First-principles data

At the r²SCAN level, U$_{6}$Fe$_{16}$Si$_{7}$C (Fm$\bar{3}$m) shows a nearest neighbours (Fe–Si) of 2.44 Å, a nearest neighbours (U–C) of 2.51 Å and a nearest neighbours (Fe–Fe) of 2.54 Å.
According to r2SCAN+rVV10, Fr$_{6}$H$_{5}$I (C2/m) has a nearest neighbours (Fr–H) of 3.02 Å and a nearest neighbours (Fr–I) of 3.72 Å.
At the r²SCAN level, Ba$_{2}$AuIn$_{7}$ (P$\bar{4}$m2) shows a nearest neighbours (In–In) of 2.86 Å, a nearest neighbours (Au–In) of 2.87 Å and a nearest neighbours (Ba–In) of 3.77 Å.
At the r²SCAN level, PON (Cc) shows a nearest neighbours (P–N) of 1.53 Å and a nearest neighbours (P–O) of 1.56 Å.
According to r²SCAN, ScTiAl6 (P4/mmm) has a nearest neighbours (Al–Al) of 2.81 Å, a nearest neighbours (Ti–Al) of 2.81 Å and a nearest neighbours (Sc–Al) of 2.84 Å.
At the r²SCAN level, Mn$_{4}$GaSe$_{8}$ (F$\bar{4}$3m) shows a nearest neighbours (Ga–Se) of 2.43 Å and a nearest neighbours (Mn–Se) of 2.50 Å.
At the r²SCAN level, YPd$_{5}$Sn$_{2}$ (Immm) shows a nearest neighbours (Pd–Sn) of 2.63 Å and a nearest neighbours (Y–Pd) of 2.85 Å.
According to r²SCAN, YFeB4 (Pbam) has a nearest neighbours (B–B) of 1.70 Å, a nearest neighbours (Fe–B) of 2.24 Å and a nearest neighbours (Y–B) of 2.58 Å.
According to r2SCAN+rVV10, BaInBi (P3m1) has a nearest neighbours (In–Bi) of 3.07 Å and a nearest neighbours (Ba–In) of 3.47 Å.
At the r2SCAN+rVV10 level, CsRbRu$_{2}$S$_{4}$ (Cm) shows a nearest neighbours (Ru–S) of 2.25 Å, a nearest neighbours (Rb–S) of 3.35 Å and a nearest neighbours (Cs–S) of 3.39 Å.
According to r2SCAN+rVV10, Sr$_{5}$Sn$_{2}$Sb$_{6}$ (Pbam) has a nearest neighbours (Sn–Sb) of 2.84 Å and a nearest neighbours (Sr–Sb) of 3.32 Å.
At the r²SCAN level, Ca3Pt9SiB2 (P-3m1) shows a nearest neighbours (Pt–B) of 2.10 Å, a nearest neighbours (Pt–Si) of 2.45 Å and a nearest neighbours (Ca–Pt) of 2.86 Å.
According to r²SCAN, RhAgIn$_{2}$ (P4/mmm) has a nearest neighbours (Rh–In) of 2.79 Å and a nearest neighbours (Ag–In) of 2.96 Å.
According to r2SCAN+rVV10, Pa$_{3}$TeI$_{7}$ (P3m1) has a nearest neighbours (Pa–Te) of 3.07 Å and a nearest neighbours (Pa–I) of 3.09 Å.
At the r2SCAN+rVV10 level, Na2TiSnCl8 (P2/m) shows a nearest neighbours (Ti–Cl) of 2.35 Å, a nearest neighbours (Sn–Cl) of 2.65 Å and a nearest neighbours (Na–Cl) of 2.67 Å.
At the r2SCAN+U level, Cu5Mn2(PO4)4(OH)2 (P-1) shows a nearest neighbours (H–O) of 0.98 Å, a nearest neighbours (P–O) of 1.53 Å, a nearest neighbours (Cu–O) of 1.92 Å and a nearest neighbours (Mn–O) of 2.10 Å.